crystal	symmetry	case	theory	result
O3SnTi	P2_1/m, #11	-	r2SCAN+rVV10	mean vibrational wavenumber of the Ti sublattice 349 cm-1; mean vibrational wavenumber of the Sn sublattice 115 cm-1; mean vibrational wavenumber of the O sublattice 407 cm-1
AsRhSb	P2_1/c, #14	-	HSE06+SOC	intrinsic thermopower at 300 K 173 uV/K; intrinsic thermopower at 600 K 123 uV/K; intrinsic thermopower at 900 K 93 uV/K
BaBiO2I	Cmcm	electrons	HSE06+SOC	maximum power factor divided by relaxation time at 300 K 10 ×10¹⁰ W/(m K² s); maximum power factor divided by relaxation time at 600 K 21 ×10¹⁰ W/(m K² s); maximum power factor divided by relaxation time at 900 K 30 ×10¹⁰ W/(m K² s)
NaYO2 (sodium yttrium oxide)	C2/c, #15	-	r²SCAN	Na a-axis RMS displacement at 298 K 0.088 angstrom; RMS atomic displacement (Na, b axis, 298 K) 0.091 angstrom; square root of the c-axis mean-square displacement (MSD) of Na at 298 K 0.138 angstrom; Y a-axis RMS displacement at 298 K 0.067 angstrom; RMS atomic displacement (Y, b axis, 298 K) 0.062 angstrom; square root of the c-axis mean-square displacement (MSD) of Y at 298 K 0.062 angstrom